Hf(NEt2)4 adsorbed on bare Mo(110), associative (non-dissociative) adsorption at 0.65 nm⁻² by vdW-DF2 (remark: the same calculation in r2SCAN+rVV10 missed its lab check) → adsorption energy, defined as E(adsorbate/surface) − E(surface) − E(free adsorbate) -0.75 eV
adsorbed SiH3Cl on hydroxylated alpha-Al2O3(0001), 15.3 bridging OH/nm², associative (non-dissociative) adsorption at 0.73 nm⁻² by rev-vdW-DF2//r²SCAN+rVV10 (remark: not checked against measurements) → adsorption energy, defined as E(adsorbate/surface) − E(surface) − E(free adsorbate) -0.40 eV
SiH3Cl adsorbed on silicon (100)-(2×1) terminated with one H per dimer atom, associative (non-dissociative) adsorption at 0.85 nm⁻² by RPBE-D3//r²SCAN+rVV10 (remark: not checked against measurements) → adsorption energy, defined as E(adsorbate/surface) − E(surface) − E(free adsorbate) -0.24 eV
BCl3 adsorbate on a fluorinated m-ZrO2(-111) slab, 18.0 F atoms/nm², associative (non-dissociative) adsorption at 0.75 nm⁻² by HSE06-D3//r²SCAN+rVV10 (remark: not checked against measurements; the surface is metastable, as it has a lower form; a bond of the surface opens) → adsorption energy, defined as E(adsorbate/surface) − E(surface) − E(free adsorbate) -0.45 eV